transition-state theory on optB88-vdW//r2SCAN+rVV10 run on bare amorphous HfO2, bis(cyclopentadienyl)ruthenium adsorbed, 1.19 nm² cell (remark: not checked against measurements; one patch of a glass that a learned potential made) finished: Arrhenius activation energy of molecular desorption (250 °C) = 1.02 eV, log10 of the rate constant of molecular desorption in s⁻¹ (150 °C) = 4.5, log10 of the rate constant of molecular desorption in s⁻¹ (250 °C) = 6.9, log10 of the rate constant of molecular desorption in s⁻¹ (350 °C) = 8.4, log10 of the rate constant of molecular desorption in s⁻¹ (450 °C) = 9.5
r2SCAN+rVV10 run on bare Ru(0001), reaction [C6H9]* + RuO4 → [C6H9]O2RuO2* at a full inhibitor layer of 1-hexyne (bound by BuCCH → C6H9* + ½ H2; 6.3 per nm²), less one molecule per cell,, 1.57 nm² cell (remark: not checked against measurements) finished: reaction energy (from the separated reactants to the adsorbed products) = -2.48 eV
HSE06-D3(BJ)//r2SCAN+rVV10 run on amorphous SiO₂ surface bearing 4.1 OH groups per nm², reaction O-[C5H10F3Si]* + Ru(EtCp)2 → O-Ru(EtCp)* + [C5H10F3Si]EtCp (Ru(EtCp)2 = bis(ethylcyclopentadienyl)ruthenium) at a full inhibitor layer of (dimethylamino)dimethyl(3,3,3-trifluoropropyl)silane (bound by SiMe2(C2H4CF3)(NMe2) + H* → SiC5H10F3* + C2H7N; 2.1 per nm²), surface cell area 1.45 nm² (remark: not checked against measurements; a higher saddle may lie on the way; one patch of a glass that a learned potential made; the slab has a lower form) finished: transition-state energy (relative to the separated reactants) = 2.90 eV, activation barrier (from the adsorbed state) = 3.63 eV
r2SCAN+rVV10 run on bare Pnma-NiSi(010) (b < a, c), reaction [C4H9S]* + Hf(NMe2)4 → NMe2* + [C4H9S]Hf(NMe2)3 (Hf(NMe2)4 = tetrakis(dimethylamido)hafnium) at a full inhibitor layer of butanethiol (bound by BuSH → C4H9S* + H*; 4.4 per nm²), surface cell area 1.13 nm² (remark: not checked against measurements; from a constrained structure, not a true saddle; the slab has a lower form) finished: transition-state energy (relative to the separated reactants) = 3.34 eV
transition-state theory on rev-vdW-DF2//r2SCAN+rVV10 run on W(110) + (2×1)-O(3-fold hollow) at θ = 1/2, reaction MoO2Cl2 → MoOCl2* + O*, supercell area 1.13 nm², p_gas = 10 Pa (remark: this method missed its lab check on sticking probabilities; a bond of the adsorbed molecule is much longer than in the gas; a higher saddle may lie on the way; a structure isn't fully relaxed; the path was followed in a higher electronic state; with estimated vibrations) finished: log10 of the rate constant of the reaction from the adsorbed state in s⁻¹ (250 °C) = 10.7
transition-state theory on optB88-vdW//r2SCAN+rVV10 (no better than guessing on published processes) run on disordered RuO2 layer on Ru(0001), with 3.8 OH per nm² (a model of ruthenium's native oxide) versus amorphous SiO2 with 4.1 OH per nm², initial uptake of bis(cyclopentadienyl)cobalt with no inhibitor, precursor at 10 Pa (remark: r2SCAN+rVV10 missed its lab check on sticking probabilities; first steps on ideal surfaces, not a film's selectivity; one patch of a glass that a learned potential made; the slab has a lower form; this approach missed its lab check on selectivity; uptake on oxidised Ru may be too high) finished: log10 of the uptake rate on oxidised Ru over that on SiO2 (150 °C) = 7.1, log10 of the uptake rate on oxidised Ru over that on SiO2 (250 °C) = 5.6, log10 of the uptake rate on oxidised Ru over that on SiO2 (350 °C) = 4.4
transition-state theory on rev-vdW-DF2//r2SCAN+rVV10 run on TiN(111) with θ(O) = 1 at the next N sites and θ(H) = 1/3 on top of the O, reaction O-H* + Ru(PhEt)(Et-chd) → O-Ru(Et-chd)(PhEt·H)* (Ru(PhEt)(Et-chd) = (1-ethyl-1,4-cyclohexadiene)(ethylbenzene)ruthenium), supercell area 0.93 nm², p_gas = 10 Pa (remark: this method missed its lab check on sticking probabilities; a higher saddle may lie on the way; a structure isn't fully relaxed; crowded by its periodic images; the path runs on past a lower product; the product can fall back, so it assumes a further step that takes 1 s; with estimated vibrations) finished: log10 of the net rate per site in s⁻¹, ignoring competing reactions (150 °C) = -17.8, log10 of the net rate per site in s⁻¹, ignoring competing reactions (250 °C) = -17.7, log10 of the net rate per site in s⁻¹, ignoring competing reactions (350 °C) = -17.6, log10 of the net rate per site in s⁻¹, ignoring competing reactions (450 °C) = -17.5
r2SCAN+rVV10 run on Si(100)-(2×1), with one NH2 and one H on each dimer, and every NH2 on the same side of the row, methoxo(methyl)bis(methylcyclopentadienyl)hafnium adsorbed, 1.18 nm² cell (remark: crowded by its periodic images) finished: shortest distance from the molecule's O to the surface's H = 1.98 Å
HSE06-D3(BJ)//r2SCAN+rVV10 run on amorphous Ta2O5 with 4.7 OH per nm², carrying the product of O-H* + MoOF4 → O-MoOF3* + HF, reaction MoOF3* + H2 → MoHF3(OH)*, 1.27 nm² cell (remark: not checked against measurements; one patch of a glass that a learned potential made; the precursor's own reaction is doubtful; the slab has a lower form) finished: activation barrier (from the adsorbed state) = 2.47 eV, transition-state energy (relative to the separated reactants) = 2.40 eV, reaction energy (from the separated reactants to the adsorbed products) = 1.10 eV
r2SCAN+rVV10 run on clean Rh(111) surface, (dimethylamino)trimethylsilane adsorbed, surface cell area 0.99 nm² (remark: r2SCAN+rVV10's magnetism here may be an artefact) finished: molecular adsorption energy (negative if bound) = -1.53 eV
transition-state theory on optB88-vdW//r2SCAN+rVV10 run on amorphous Si3N4 with 4.3 F and 4.3 NH per nm², reaction N-H* + Mo(PhEt)2 → N-Mo(PhEt)(PhEt·H)* (Mo(PhEt)2 = bis(ethylbenzene)molybdenum), 1.16 nm² cell, gas at 10 Pa (remark: r2SCAN+rVV10 missed its lab check on sticking probabilities; a lower path may exist; a structure isn't fully relaxed; crowded by its periodic images; its edge-sharing tetrahedra may be unusually reactive; one patch of a glass that a learned potential made; the product can fall back, so it assumes a further step that takes 1 s; the slab has a lower form; with estimated vibrations) finished: log10 of the net rate per site in s⁻¹, ignoring competing reactions (150 °C) = -15.6, log10 of the net rate per site in s⁻¹, ignoring competing reactions (250 °C) = -15.6, log10 of the net rate per site in s⁻¹, ignoring competing reactions (350 °C) = -15.7, log10 of the net rate per site in s⁻¹, ignoring competing reactions (450 °C) = -15.7
transition-state theory on optB88-vdW//r2SCAN+rVV10 run on distorted cubic TaN(100), bare, reaction Ru(acac)3 → Ru(acac)2* + acac* (Ru(acac)3 = tris(acetylacetonato)ruthenium), supercell area 1.54 nm², p_gas = 10 Pa (remark: r2SCAN+rVV10 missed its lab check on sticking probabilities; from a constrained structure, not a true saddle; its electronic state is in doubt; the ideal slab's distortion is peculiar to this cell; with estimated vibrations) finished: log10 of the reverse rate constant in s⁻¹ (250 °C) = -11.7
transition-state theory on rev-vdW-DF2//r2SCAN+rVV10 run on amorphous MoO₃ with 4.1 OH/nm² (model of the native oxide on Mo), reaction O-H* + Ru(EtCp)(dmpd) → O-Ru(dmpd)* + EtCpH (Ru(EtCp)(dmpd) = (2,4-dimethylpentadienyl)(ethylcyclopentadienyl)ruthenium), supercell area 1.46 nm², p_gas = 10 Pa (remark: this method missed its lab check on sticking probabilities; a spin crossing wasn't calculated; an approximate top, which may be no true saddle; an electron probably moves on adsorption; its electronic state is in doubt; one patch of a glass that a learned potential made; the adsorbed molecule is an ion; the path was followed in a higher electronic state; with estimated vibrations) finished: log10 of the net rate per site in s⁻¹, ignoring competing reactions (150 °C) = -3.8, log10 of the net rate per site in s⁻¹, ignoring competing reactions (250 °C) = -2.7, log10 of the net rate per site in s⁻¹, ignoring competing reactions (350 °C) = -2.6, log10 of the net rate per site in s⁻¹, ignoring competing reactions (450 °C) = -2.4
transition-state theory on rev-vdW-DF2//r2SCAN+rVV10 run on OH/H-terminated Si₀.₅Ge₀.₅(100) (Si-OH and Ge-H on every dimer, alternating from side to side along the row), HfCl4 adsorbed on a full inhibitor layer of (dimethylamino)trimethylsilane (bound by SiMe3(NMe2) + H* → SiC3H9* + C2H7N; 3.3 per nm²), less one molecule per cell,, supercell area 1.22 nm², p_gas = 10 Pa (remark: not checked against measurements; one random arrangement of the alloy; with estimated vibrations) finished: log10 of the equilibrium fractional coverage by the intact molecule, ignoring reactions (250 °C) = -5.3
rev-vdW-DF2//r2SCAN+rVV10 run on amorphous Al₂O₃ surface bearing 7.2 OH groups per nm², reaction O-H* + WF6 → O-WF5* + HF at a full inhibitor layer of (dimethylamino)trimethylsilane (bound by SiMe3(NMe2) + H* → SiC3H9* + C2H7N; 2.7 per nm²), surface cell area 1.11 nm² (remark: not checked against measurements; one patch of a glass that a learned potential made; the slab has a lower form) finished: transition-state energy (relative to the separated reactants) = 1.27 eV, shift of the transition-state energy by the inhibitor (inhibited less uninhibited surface, each at its best site) = 1.74 eV, reaction energy (from the separated reactants to the adsorbed products) = 0.71 eV, reaction energy (from the separated reactants to the separated products) = 0.29 eV
transition-state theory on r2SCAN+rVV10 run on clean Pt(111) surface, reaction C5H4N* + H2O → pyridine + OH* at a full inhibitor layer of pyridine (bound by pyridine → C5H4N* + ½ H2; 4.2 per nm²), supercell area 1.67 nm², p_gas = 10 Pa (remark: this method missed its lab check on layers' densities and losses; the loss may only thin the layer) finished: log10 of the net rate per site in s⁻¹, ignoring competing reactions (150 °C) = -14.1, log10 of the net rate per site in s⁻¹, ignoring competing reactions (250 °C) = -11.2, log10 of the net rate per site in s⁻¹, ignoring competing reactions (350 °C) = -9.3, log10 of the net rate per site in s⁻¹, ignoring competing reactions (450 °C) = -7.8
optB88-vdW//r2SCAN+rVV10 run on clean TiC(100) surface, reaction Hf(NEtMe)4 → C12H31HfN4* + H* (by C-H scission; Hf(NEtMe)4 = tetrakis(ethylmethylamido)hafnium), surface cell area 1.21 nm² (remark: r2SCAN+rVV10 missed its lab check on barriers; crowded by its periodic images) finished: activation barrier (from the adsorbed state) = 1.17 eV, transition-state energy (relative to the separated reactants) = -1.22 eV
transition-state theory on rev-vdW-DF2//r2SCAN+rVV10 run on wurtzite CoO(0001) with 5.7 bridging OH per nm² (a model of cobalt's native oxide), carrying the product of MoOF4 → MoOF3* + F*, reaction MoOF3* + H2 → MoHF3(OH)*, supercell area 1.40 nm², p_gas = 10 Pa (remark: not checked against measurements; the precursor's own reaction is doubtful; this method nearly closes the oxide's gap; with estimated vibrations) finished: log10 of the rate constant of the reaction from the adsorbed state in s⁻¹ (250 °C) = -3.0
transition-state theory on optB88-vdW//r2SCAN+rVV10 run on disordered RuO2 layer on Ru(0001), with 3.8 OH per nm² (a model of ruthenium's native oxide), reaction Zr(NMe2)4 → C8H23N4Zr* + H* (by C-H scission; Zr(NMe2)4 = tetrakis(dimethylamido)zirconium), 1.57 nm² cell, gas at 10 Pa (remark: r2SCAN+rVV10 missed its lab check on sticking probabilities; includes a change of the surface's moments; includes a rearrangement of the surface; its electronic state is in doubt; one patch of a glass that a learned potential made; with estimated vibrations) finished: log10 of the rate constant of the reaction from the adsorbed state in s⁻¹ (250 °C) = -1.0
transition-state theory on HSE06-D3(BJ)//r2SCAN+rVV10 run on amorphous WO₃ with 4.1 OH/nm² (model of the native oxide on W), reaction C5H13O3Si* + H* → C5H14O3Si at a full inhibitor layer of trimethoxy(propyl)silane (bound by Si(nPr)(OMe)3 + H* → SiC5H13O2* + CH4O; 2.0 per nm²), surface cell area 1.46 nm² (remark: r2SCAN+rVV10 missed its lab check on layers' densities and losses; one patch of a glass that a learned potential made; other bonds change too; the reference surface relaxed to a lower form) finished: Arrhenius activation energy of desorption of the gaseous product (250 °C) = 1.64 eV, log10 of the rate constant of desorption of the gaseous product in s⁻¹ (250 °C) = 4.6
transition-state theory on ωB97M-V//r2SCAN+rVV10 run on H-terminated 4H-SiC(0001) (one H per surface Si atom), tetrakis(ethylmethylamido)hafnium adsorbed, surface cell area 1.56 nm² (remark: not checked against measurements; on the hexagonally stacked one of this polytype's two terraces) finished: log10 of the rate constant of molecular desorption in s⁻¹ (150 °C) = 10.5, log10 of the rate constant of molecular desorption in s⁻¹ (250 °C) = 12.1
transition-state theory on optB88-vdW//r2SCAN+rVV10 run on bare WC(0001), ending in W, reaction Ru(dmbd)(CO)3 → Ru(dmbd)(CO)2* + CO* (Ru(dmbd)(CO)3 = tricarbonyl(2,3-dimethylbutadiene)ruthenium), 0.88 nm² cell, gas at 10 Pa (remark: r2SCAN+rVV10 missed its lab check on sticking probabilities; a lower path may exist; other bonds change too; the product can fall back, so it assumes a further step that takes 1 s) finished: log10 of the net rate per site in s⁻¹, ignoring competing reactions (150 °C) = -1.0, log10 of the net rate per site in s⁻¹, ignoring competing reactions (250 °C) = -0.6, log10 of the net rate per site in s⁻¹, ignoring competing reactions (350 °C) = -0.4, log10 of the net rate per site in s⁻¹, ignoring competing reactions (450 °C) = -0.2
RPBE//r2SCAN+rVV10 run on Mo(110) + (2×1)-O(3-fold hollow) at θ = 1/2, reaction Ru(tmm)(CO)3 → Ru(tmm)(CO)2* + CO* (Ru(tmm)(CO)3 = tricarbonyl(trimethylenemethane)ruthenium), surface cell area 1.12 nm² (remark: not checked against measurements) finished: reaction energy (from the separated reactants to the adsorbed products) = 1.41 eV
rev-vdW-DF2//r2SCAN+rVV10 run on amorphous InGaZnO₄ surface bearing 6.9 OH groups per nm², reaction [C6H5N]H* + Ru(EtCp)2 → [C6H5N]Ru(EtCp)* + EtCpH (Ru(EtCp)2 = bis(ethylcyclopentadienyl)ruthenium) at a full inhibitor layer of aniline (bound by aniline + OH* → C6H6N* + H2O; 4.3 per nm²), less one molecule per cell,, surface cell area 1.16 nm² (remark: not checked against measurements; one patch of a glass that a learned potential made; the slab has a lower form) finished: reaction energy (from the separated reactants to the adsorbed products) = 2.31 eV, reaction energy (from the separated reactants to the separated products) = 2.57 eV